Calculated properties

formula; symmetry; case; observed; theory; energy of formation [eV/atom]
monoclinic TiO(SO4); C2/c; -; TiO(SO4) (phase not stated): formation enthalpy -1637 kJ/mol, or -2.4238 eV/atom (298 K); r2SCAN; -2.22
epsilon-FeSi; -; no spin; FeSi (FeSi type, P213): formation enthalpy -19.2 kcal/mol; r2SCAN; -0.27
tetragonal NbAu3; P4/mmm; -; -; r2SCAN; -0.12
orthorhombic Sr2BiVO6; Cmc21; -; -; HSE06; -2.52
triclinic Mg8Zn3GeTe12; P1; -; -; r2SCAN+rVV10; -0.77
SmThPo6; Amm2; -; -; r2SCAN+D4; -0.92
monoclinic Au5Sn2; C2/c; -; -; r2SCAN; -0.04
Ag2InGaSe4; I-4; -; -; r2SCAN; -0.54
rhombohedral BaHf(BO3)2; R-3c; -; -; r2SCAN+rVV10; -3.25
rhombohedral Mo6Fe7; R-3m; -; -; r2SCAN; 0.13
MoCrP2; Pmn21; -; -; r2SCAN; -0.56
orthorhombic Ca2Pt2Zn; Immm; -; -; r2SCAN+rVV10; -0.92